Computed values

compound & symmetry & case & functional & remark & separation of the neighboring tantalum atoms pulled apart most under tensile loading to 22.5% strain [angstrom] & separation of the neighboring tantalum atoms pulled apart most under tensile loading to 25% strain [angstrom] & separation of the neighboring tantalum atoms pulled apart most under tensile loading to 27.5% strain [angstrom] & separation of the neighboring tantalum atoms pulled apart most under tensile loading to 30% strain [angstrom] & separation of the neighboring tantalum atoms pulled apart most under tensile loading to 32.5% strain [angstrom] & separation of the neighboring tantalum atoms pulled apart most under tensile loading to 35% strain [angstrom] \\
\hline
Ta & Im-3m & relaxed [111] tensile loading at a fixed hydrostatic pressure of 4 GPa, with the pressurized crystal as the stress and strain reference & r2SCAN meta-GGA & the structure may change to another form before the highest stress; past the first instability in r2SCAN & 3.482 & 3.553 & 3.624 & 3.695 & 3.766 & 3.837 \\